Simulation summary

When the B$_{Ga}$-Ga$_{As}$ associate in GaAs (gallium arsenide) (charge -1, spin 1/2, about Cs symmetry, nucleus: As with 4 Ga at 2.46 Å, 8.01 Å from the atom with the most spin, mean of 2 alike) is calculated with DD-PBE0 on HSE06 geometries (remark: the isotropic part lacks core polarization), the ⁷⁵As isotropic hyperfine coupling constant a$_{iso}$ is 12.1 MHz and the ⁷⁵As anisotropic hyperfine constant b (A∥ = a + 2b) is 8.75 MHz.